Simulation summary

| Crystal | Space group | System | Method | Remark | Result |
|---|---|---|---|---|---|
| Co3Ni3Sn4TeS3 | Cm, monoclinic | -2.4% uniaxial deformation along [010] | r2SCAN | - | density of electronic states g(E) within roughly 0.4 eV on either side of the Fermi level 0.590 states/eV per atom |
| HfW3N4 | Cmmm, orthorhombic | - | vdW-DF-C09 | - | density of electronic states g(E) within roughly 0.2 eV on either side of the Fermi level 0.459 states/eV per atom |
| InGa4P2Sb3 | R3m, rhombohedral | (0001) biaxial strain, ε = -1.5% | PBEsol | - | mean atomic volume 25.6 Å3/atom |
| PtNi3Ge4 | Pm | +0.75% biaxial strain in the (100) plane | PBEsol | - | density of electronic states g(E) within roughly 0.2 eV on either side of the Fermi level 0.332 states/eV per atom; average in-plane stress (σ_xx + σ_yy)/2 (tensile > 0) 1.574 GPa |
| TiVGe2Si2 | F222, orthorhombic | - | PBE | doubtful: it includes the strain energy of another functional's geometry | formation energy -0.36 eV per atom |
| SnO2 | - | sheet | LDA | - | ionization energy 8.98 eV |
| HfZr4N5 | C2/m, monoclinic | same cell size and shape as HfTi4N5 | PBEsol | - | density of electronic states g(E) within roughly 0.2 eV on either side of the Fermi level 0.263 states/eV per atom |
| Mo2CoNiSi2 | R-3m | -1.5% uniaxial strain along [11-20] | PBEsol | - | unit cell dimension c 18.84 Å; ρ 7.123 g/cc; average nearest-neighbour interatomic distance 2.381 Å; shortest Ni–neighbor distance in the first coordination shell 2.375 Å; longest Ni bond length in the first coordination shell 2.417 Å; mean transverse strain ε_trans 0.625 % |
| RuO4 | C2/c, monoclinic | at 2 GPa | r2SCAN+D3(BJ) | - | longest O bond length in the first coordination shell 1.687 Å; volume change -8.535 % |
| In2AlP3 | I-4m2 | - | MACE-MPA-0 (machine-learned potential) | - | mean atomic volume 24.5 Å3/atom |
| Li2SeO | P-6m2, hexagonal | - | PBE | - | density of electronic states g(E) within roughly 0.2 eV on either side of the Fermi level 0.151 states/eV per atom |
| MgZn5S4Te2 | P3m1, trigonal | (0001) in-plane biaxial strain of +4.5%, no out-of-plane cell relaxation | PBEsol | - | E_strained − E_unstrained 34.66 meV/atom; average in-plane stress (σ_xx + σ_yy)/2 (tensile > 0) 5.077 GPa |